Computed values

1. Ba4CuAu2Zn (space group Cm): AM05 (remark: doubtful: it includes the strain energy of another functional's geometry) excess enthalpy over a mechanical mixture of Pmm2 Ba4Au3Zn and Pmm2 Ba4Cu3Zn -0.699 meV/atom